Computed values

orthorhombic V2AuGe in Pmmn, #59 / r²SCAN / volume: 15.2 Å3/atom
monoclinic ZrGe7 in P2/c, #13 / r²SCAN / volume: 21.5 Å3/atom